{"formula": "4H-SiC", "case": "vanadium substitutional on Si adjacent to a Be substitutional on Si, 4H polytype, charge -2, spin 1/2, on the hexagonal site of Si and the quasi-cubic site of Si, about Cs symmetry, nucleus: Si with 4 C at 1.85 to 1.89 Å, 2.96 Å from the atom with the most spin, mean of 2 alike", "xc": "PBEsol on HSE06 geometries", "net spin on the atom (in its Voronoi cell) [electrons]": 0.009}
{"formula": "monoclinic HfO₂", "sg": "No. 14", "case": "Li interstitial adjacent to an In substitutional on Hf, charge -1, spin 1/2, about C1 symmetry, nucleus: Hf with 7 O at 2.07 to 2.24 Å and 1 Li at 2.53 Å, with the most spin", "xc": "PBEsol on HSE06 geometries", "remark": "this charge is never the stable one", "net spin on the atom (in its Voronoi cell) [electrons]": 0.236}